With r²SCAN, we obtain for Li<sub>3</sub>TlO<sub>2</sub> (space group R-3m) a high-frequency dielectric constant ε<sub>∞</sub> (r2SCAN) of 5.38. With r²SCAN, we obtain for Na4FeO4 (space group I-4) a formation enthalpy of -1.51 eV atom⁻¹. Calculations on PbICl (space group P4/nmm) (gap: HSE06, wavelength: 589, thickness: 500) with an independent-particle absorption spectrum (r2SCAN+rVV10, shifted to HSE06's gap) yield a calculated absorption onset relative to the band gap of 0.10 eV, a spread of the absorption onset energy E<sub>onset</sub> between polarisations of 0.13 eV, a linear absorption coefficient at a wavelength of 589 nm of 0.00 per μm, a maximum theoretical power conversion efficiency (PCE) of a solar absorber layer 500 nm thick of 1.0 %, a refractive index at a wavelength of 589 nm of 2.72 and a birefringence (λ = 589 nm) of 0.125. Calculations on LiBaMnAs<sub>2</sub> (space group I-4m2) with r²SCAN yield a cell volume per atom of 22.9 Å^3/atom. Calculations on NaCu<sub>3</sub>ZrS<sub>4</sub> (space group P-43m) with r²SCAN yield a cell volume per atom of 21.1 Å^3/atom. With r²SCAN, we obtain for LaPtAl (space group P2<sub>1</sub>/c) a volumetric mass density of 8.78 g/cm3, an E<sub>coh</sub> of 5.43 eV atom⁻¹ and an electronic density of states at the Fermi level N(E<sub>F</sub>) of 0.621 per eV per atom. Calculations on ScPS<sub>4</sub> (space group C2/m) with r2SCAN+rVV10 yield a formation enthalpy of -1.08 eV atom⁻¹. Calculations on MgInAlTe<sub>4</sub> (space group I-4) with r2SCAN+rVV10 yield a volumetric mass density of 4.80 g/cm3, an energy above the convex hull of competing phases of 9 meV atom⁻¹ and an E<sub>coh</sub> of 3.24 eV atom⁻¹.